formula	space group	system	theory	remark	result
TaV2W2Mo	Amm2	on the lattice of TaNb2W2Mo	GAM	-	average DOS within approximately ±0.2 eV of the Fermi level 1.076 states/eV per atom
Mg4VPAs6	No. 8	-	DFT-r2SCAN	-	V/N 24.7 Å3/atom
VSe2	No. 194	in the unit cell of VS2	rVV10	-	lowest Γ-point phonon frequency excluding acoustic modes (imaginary reported as negative) 38.56 1/cm
TiAl5	No. 12	in the unit cell of NiAl5	DFT-HSE06	-	average DOS within approximately ±0.2 eV of the Fermi level 0.463 states/eV per atom
CrAs2	P-6m2	-	DFT-PBEsol	-	V/N 16.6 Å3/atom
Ga4N3As	P3m1	-	GFN1-xTB (tight binding)	-	V/N 15.7 Å3/atom
WPt5	No. 189	uniaxial strain ε = +3% along [1-100]	DFT-HSE06	without LO-TO splitting	highest-frequency Γ mode without LO–TO splitting 189 1/cm
Ca2Pt3Sn	R-3m	-	DFT-r2SCAN	-	ρλ product along [001] 8.168 10⁻¹⁶ Ω m²
InGa3Al2P6	No. 8	-	HISS+SOC	-	computed band gap 2.40 eV
Al2Si	No. 129	-	vdW-DF2	-	formation energy per atom 0.24 eV/atom
SrMn2C2	No. 139	-	MACE-MPA-0 (machine-learned potential)	without LO-TO splitting	highest-frequency Γ mode without LO–TO splitting 546 1/cm
PtIr2Cu3	P-6m2	-	DFT-PBEsol	-	C33 376.4 GPa; C44 57.08 GPa; Hill-averaged Poisson ratio 0.342; vL (polycrystal) 4.793 km s⁻¹; shear sound speed (polycrystalline) 2.349 km s⁻¹; θD^el 332.6 K
MgAs2	I4122	-	DFT-PBEsol	-	V/N 23.7 Å3/atom
LiTaIrAl	No. 216	-	DFT-HSE06	-	computed smallest valence-to-conduction band gap at the same k-point 2.079 eV; directional harmonic mean hole mass ⟨1/mh*⟩⁻¹ 0.311 mₑ
Nb5VMo2	No. 5	uniaxial strain ε = -3% along [100]	r2SCAN+rVV10	-	V/N 16.6 Å3/atom
Ga3AlPAs3	No. 25	uniaxial strain ε = -0.75% along [010]	DFT-PBEsol	doubtful	ε∞ (isotropic average) 11.83; zero-frequency electronic refractive index (directional average) 3.440